{"compound": "gas-phase dissociative electron attachment e⁻ + Ga(C5Me5) → Ga⁻ + C5Me5", "method": "r2SCAN-D4//ωB97X-D3(BJ)", "remark": "not checked against measurements; an atom's spin-orbit lowering may be too small", "0 K thermochemical threshold energy [eV]": 2.86}